DFT results

We ran r2SCAN+rVV10 on GeCl2 adsorbed on α-cristobalite SiO2(101) with 4.9 single silanols per nm² (coverage 0.61 per nm², intact) and found that its deformation energy of the surface is 0.24 eV, its deformation energy of the adsorbate is 0.07 eV, its interaction energy of the deformed adsorbate and surface is -1.25 eV, its nonlocal dispersion term of the adsorption energy is -0.21 eV, its zero-point energy change on adsorption is 0.02 eV and its highest harmonic wavenumber of the adsorbate is 351 cm-1.
When an O atom (in C6O6W; bonded to C; 3.0 Å above the adsorbate-free surface's top heavy atom; one of 4 alike) of reacted W(CO)6 (inserted into a surface Si-N bond) on non-crystalline Si3N4 functionalized with NH2 at 4.3 groups/nm² and NH at 4.3 groups/nm² (areal coverage of 0.86 per square nanometer) is calculated with HSE06 ΔSCF on r2SCAN+rVV10 geometries (remark: its lab check passed, but had no case like this; one small patch, and a learned potential made the glass; the surface is metastable, as it has a lower form; other products may be lower), the core-level O 1s binding energy (from the vacuum level of the adsorbate-free surface, calibrated to one measured line) is 536.92 eV.
When O-vacancy defect near the interface of an amorphous HfO2 film on amorphous InGaZn4O7 (6.6 Å into the amorphous InGaZn4O7 from interface 2, total charge +1, reaction: H in the O vacancy → the vacancy + H on a nearby anion) is calculated with HSE06 + transition-state theory with a kT/h prefactor (remark: one path at one site in one model; an end point may not be fully relaxed; the path dips below its start; not checked against measurements), the log10 of the zero-point-corrected forward rate per second (at 125 °C) is -2.2 and the log10 of the zero-point-corrected forward rate per second (at 400 °C) is 4.2.
We ran r2SCAN meta-GGA on interstitial H in amorphous In-Ga oxide (In:Ga = 3:1) (charge -1, with H bonded to In at 1.84 Å, In at 2.06 Å, and 2.44 Å from the nearest O) (remark: a learned potential made the glass; this method's wavenumbers just missed their lab check) and found that its highest harmonic wavenumber of H is 1434 cm-1 and its Bader charge of H is -0.44 e.
When Ge on Ca's site in CaF2 (Fm-3m) is calculated with r2SCAN with HSE06 band edges (remark: the host's gap may be too narrow), the transition level above valence band (+2/0) is 3.90 eV and the transition level below conduction band (+2/0) is 5.55 eV.
When the reaction of HF2⁻(aq) with the low-k SiOCH model cluster Si(CH3)3-OH that cleaves the Si–O bond (with 3 extra water molecules treated explicitly, 1 mol L⁻¹ etchant, direct pathway involving no adduct) is calculated with LC-ωPBE-D3(BJ)/SMD//B3LYP-D4 (remark: this method missed its lab check; the change with temperature is unreliable), the log10 of the Eyring rate per bond in s⁻¹ (80 °C, 1 mol/L of etchant) is -0.7.
When H–O bond scission of OH* to H* + O* over Ni(111) is calculated with rev-vdW-DF2, the O-H distance in the transition state (breaking bond) is 1.32 Å, the magnitude of the transition state's imaginary frequency (rigid slab) is 1261 cm-1, the net Bader charge on the adsorbate in the transition state is -0.70 e and the zero-point correction to the forward barrier is -0.20 eV.
When interstitial O2 in amorphous Ga-Zn-O (Ga:Zn = 1:1) (at the edge of a void, where it stays an S = 1 O2 molecule at net charge 0, one O with no metal neighbor and the other attached to Zn at 2.39 Å) is calculated with DD-PBE0 (remark: a learned potential made the glass; not checked against measurements, and a related check on crystals missed; one site in one model), the effective correlation energy U is -0.28 eV.
When weberite-type Ag2Te2O7 (r2SCAN cell and atomic positions, with b > c > a) is calculated with DFT (PBEsol) (remark: it has a gap, or nearly one, in some functional, so may be no metal), the mean Fermi velocity is 1.89 ×10⁵ m/s.
When interstitial H near the interface of amorphous SiO2 on amorphous InGaZnO4 (model 2) (site in a-InGaZnO4 at 5.1 Å from interface no. 2, bound to 1 O in the +1 state and to 1 Ga in the -1 state) is calculated with HSE06 hybrid DFT (remark: one site in one model; one charge is only metastable; this method missed its lab check; includes rebonding), the mass-weighted displacement ΔQ between the charge states (+1/-1) is 11.9 amu^½ Å.
We ran LAK on r2SCAN geometries on a Ga atom (neighbours O at 1.82, 1.83 and 1.90 Å; H at 1.59 Å; nearest metal Ga at 3.07 Å; 1.59 Å from the defect) at an O vacancy holding one H (charge -1; as H on metal; the missing O was bonded to 2 In and 1 Ga; nearest metals In at 1.9 Å, Ga at 2.1 Å, In at 2.3 Å, Zn at 2.7 Å and Zn at 3.2 Å) in amorphous oxide with a metal composition of In:Ga:Zn = 2:1:1 (remark: such values missed their lab check; a learned potential made the glass; it may ionize in a larger cell; metals trap two of the electrons, and in HSE06 such forms are almost never as stable as charge +1; the sign means little, as η is near 1) and found that its quadrupole coupling C_Q of ⁷¹Ga is 14.9 MHz and its field-gradient asymmetry η is 0.91.
We ran LAK on r2SCAN geometries on a Zn atom (neighbours O at 1.92, 1.95 and 2.01 Å; H at 1.79 Å; nearest metal Zn at 2.80 Å; 1.79 Å from the defect) at an O vacancy holding one H (charge +1; as H on metal; the missing O was bonded to 1 In, 1 Ga and 1 Zn; nearest metals Zn at 1.8 Å, In at 2.0 Å, Ga at 2.8 Å, Zn at 3.0 Å and Zn at 3.3 Å) in low-density non-crystalline InGaZnO4 (mass density 5.24 g/cm³) (remark: such values missed their lab check; a learned potential made the glass; the structure isn't a minimum in HSE06) and found that its quadrupole coupling C_Q of ⁶⁷Zn is 17.2 MHz and its field-gradient asymmetry η is 0.57.
When SrTiO3 in its perovskite form ((111) film clamped to the lattice of SrRuO3, space group R3c, pseudocubic axes a ≤ b ≤ c, single domain at 0 K and fixed strain) is calculated with DFT (PBEsol) (remark: the same calculation in r2SCAN+rVV10 missed its lab check; functionals disagree on whether it's polar; seems to include a switch that may be irreversible; the cell is polar, so this may be a frozen ferroelectric's response; omits the quantum motion that keeps real SrTiO3 non-polar), the permittivity between fields of ±1 MV/cm (normal to the film) is 344, the polarization induced by 1 MV/cm (normal to the film, in the stiffer sense) is 8.63 μC/cm² and the energy density stored at 1 MV/cm (normal to the film, in the stiffer sense) is 3.85 J/cm³.
We ran DFT (PBEsol) on polar o-ZrO2 with 6.25% of the cations replaced by La and 1.56% of the O sites left vacant as compensation (biaxially strained (-1%) (001) film, one Zr30La2O63 special quasi-random supercell, monodomain state, direction 1 the long axis and direction 3 the polar axis, with P measured from fluorite) (remark: not checked against measurements) and found that its elastic constant C11 is 363 GPa, its elastic constant C22 is 346 GPa, its elastic constant C33 is 358 GPa, its elastic constant C23 is 128 GPa, its elastic constant C13 is 121 GPa and its elastic constant C12 is 154 GPa.
We ran r2SCAN+rVV10 on the Wulff shape of tetragonal (P42/nmc) Hf0.5Zr0.5O2 (indexed on the primitive cell, with water at a chemical potential of -1.5 eV from a free molecule's energy at 0 K, built from the faces (001), (100), (101), (110), (112)) (remark: not checked against measurements) and found that its area share of the (101) faces is 56 %, its area share of the (001) faces is 5 %, its area share of the (110) faces is 14 %, its area share of the (100) faces is 7 % and its area share of the (112) faces is 17 %.
When the gas-phase dissociative electron attachment e⁻ + Te(NMe2)2 → Te(NMe2)⁻ + NMe2 is calculated with B2GP-PLYP-D3(BJ)//ωB97X-D3(BJ) (remark: not checked against measurements), the thermochemical threshold energy at 0 K is 0.20 eV.